DFT results

SiOCH, modeled as methylated amorphous SiO<sub>2</sub> with 2.8 Si-CH<sub>3</sub> and 1.4 OH per nm², dicarbonyl(cyclopentadienyl)(ethyl)ruthenium adsorbed on a full inhibitor layer of bis(dimethylamino)dimethylsilane (bound by SiMe2(NMe2)2 + H* → SiC4H12N* + C2H7N; 0.7 per nm²), 1.45 nm² cell by HSE06-D3(BJ)//r2SCAN+rVV10 (remark: not checked against measurements; one patch of a glass that a learned potential made; the slab may have a lower form) → molecular ΔE<sub>ads</sub> (negative for binding) -0.73 eV